Computed values

We ran PBE0@PBE on a neutral silicon-on-carbon antisite defect in rhombohedral silicon carbide (SiC) [R3m] ((111)-oriented, in-plane biaxial strain of +2%, supercell size 54 atoms) and found that its computed maximum bandgap in the neighbourhood of the Fermi energy is 2.307 eV and its computed E_LUMO − E_HOMO is 2.307 eV. Experiment gives undoped SiC (4H, P63mc) a band gap of 3.26 eV (below 5 K).

We ran HSE06 hybrid DFT on a neutral Ge vacancy in SnGeO4 [Cmmm] (24-atom cell) and found that its computed maximum bandgap in the neighbourhood of the Fermi energy is 1.303 eV, its computed E_LUMO − E_HOMO is 0.000 eV, its total magnetic moment per cell is 4 Bohr magnetons and its largest atomic spin magnetic moment is 0.575 Bohr magnetons.

When a neutral sulfur-on-tin antisite defect in trigonal SnTiS4 [P-3m1] ((0001)-oriented, in-plane biaxial strain of -1.2%, supercell size 24 atoms) is calculated with HSE06 hybrid DFT, the computed maximum bandgap in the neighbourhood of the Fermi energy is 0.976 eV and the computed E_LUMO − E_HOMO is 0.976 eV.

We ran DFT (PBEsol) on oxygen-site fluorine (site 2 of 3) in orthorhombic lithium chromate(V) (Li3CrO4) [Pmn21] (6.25% F doping) (remark: doubtful: the moment doesn't fit the electron count, so bands are partly filled on this k-mesh) and found that its computed maximum bandgap in the neighbourhood of the Fermi energy is 2.481 eV and its computed E_LUMO − E_HOMO is 0.000 eV.